Calculated properties

1. Cs3RbAuI2Cl in Pm: SevenNet-l3i5 (machine-learned potential) heat of formation -1.39 eV/atom
2. orthorhombic Ag2TiS3 in Cmc2_1, #36: AM05 (remark: doubtful: it includes the strain energy of another functional's geometry) heat of formation -0.58 eV/atom
3. rhombohedral SrNiBr6 in R-3m, #166: vdW-DF2 heat of formation -1.19 eV/atom
4. monoclinic W2MoS6 in Cm, #8: optB88-vdW (remark: doubtful: it includes the strain energy of another functional's geometry) heat of formation -1.04 eV/atom
5. orthorhombic Ge6SSe3Te2 in Pmm2, #25: SOGGA heat of formation -0.18 eV/atom
6. orthorhombic In4GaBP6 in C222, #21: r2SCAN heat of formation -0.26 eV/atom
7. monoclinic PbMg2CdZn2Se6 in Cm, #8: r2SCAN heat of formation -0.94 eV/atom
8. K4Na3LiS2Se2 in Fmm2: r2SCAN heat of formation -1.32 eV/atom
9. orthorhombic Cu2MnZrSe4 in Fmm2, #42: r2SCAN heat of formation -0.80 eV/atom
10. trigonal GaAl2PSb2 in P3m1, #156: PET-OMAD-S (machine-learned potential) heat of formation -0.15 eV/atom
11. Na2CdCl4 in Cmmm: PBEsol+D3(BJ) heat of formation -1.63 eV/atom
12. tetragonal WCu2Al in P4mm, #99: MACE-MPA-0 (machine-learned potential) heat of formation 0.02 eV/atom